Simulation summary

ZrHfO₄ in Pc, no. 7, H in an interstitial position paired with La incorporated on the Zr sublattice, polar orthorhombic phase, Hf and Zr in alternate (001) planes, charge -1, spin 1/2, about C1 symmetry, nucleus: La with 8 O at 2.21 to 2.93 Å and 1 H at 2.94 Å, part of the defect, 4.03 Å from the atom with the most spin; PBEsol on HSE06 geometries (remark: hardly checked against measurements for such a metal; this charge is never the stable one; the isotropic part lacks core polarization); A_iso(¹³⁹La) -1.24 MHz; ¹³⁹La dipolar hyperfine term A_dip (A∥ = A_iso + 2A_dip) 0.16 MHz
HfO₂ in Pca2₁, no. 29, Y incorporated on the Hf sublattice paired with La incorporated on the Hf sublattice, charge -1, spin 1/2, about C1 symmetry, nucleus: La with 8 O at 2.29 to 3.08 Å, part of the defect, 2.29 Å from the atom with the most spin; DFT-HSE06 (remark: this charge is never the stable one; the electron may be partly the host's own; the isotropic part lacks core polarization); A_iso(¹³⁹La) 148 MHz; ¹³⁹La dipolar hyperfine term A_dip (A∥ = A_iso + 2A_dip) 55.4 MHz
baddeleyite (ZrO₂), Sc incorporated on the Zr sublattice paired with La incorporated on the Zr sublattice, charge -1, spin 1/2, about C1 symmetry, nucleus: La with 7 O at 2.25 to 2.48 Å, part of the defect, 2.37 Å from the atom with the most spin; DD-PBE0 on HSE06 geometries (remark: this charge is never the stable one; the isotropic part lacks core polarization); A_iso(¹³⁹La) 129 MHz; ¹³⁹La dipolar hyperfine term A_dip (A∥ = A_iso + 2A_dip) 35.1 MHz
hexagonal La2O3 in P-3m1, Hf on La's site next to a vacancy of O, charge 0, spin 1/2, on the O site with 4 La at a mean 2.39 Å, about Cs symmetry, nucleus: La with 7 O at 2.37 to 2.88 Å, 3.75 Å from the atom with the most spin, mean of 2 alike; PBEsol on HSE06 geometries (remark: hardly checked against measurements for such a metal; this charge is never the stable one; the orbital term is left out, and may be large; the isotropic part lacks core polarization); A_iso(¹³⁹La) -8.05 MHz; ¹³⁹La dipolar hyperfine term A_dip (A∥ = A_iso + 2A_dip) 2.50 MHz
alpha-Al₂O₃ in R3̄c, no. 167, Cu in an interstitial position paired with La incorporated on the Al sublattice, charge +3, spin 1, about C1 symmetry, nucleus: La with 9 O at 2.12 to 2.89 Å, part of the defect, 4.09 Å from the atom with the most spin; r2SCAN on HSE06 geometries (remark: hardly checked against measurements for such a metal; the isotropic part lacks core polarization); A_iso(¹³⁹La) 7.24 MHz; ¹³⁹La dipolar hyperfine term A_dip (A∥ = A_iso + 2A_dip) 4.17 MHz